[r2SCAN shifted to the HSE06 gap] ZnO [P63mc]: theoretical onset above band gap = 0.01 eV, onset of direct absorption at 10 per μm = 3.08 eV, direct absorption at 589 nm = 0.00 per μm, efficiency of an ideal solar cell 0.5 μm thick by direct absorption = 13.5 %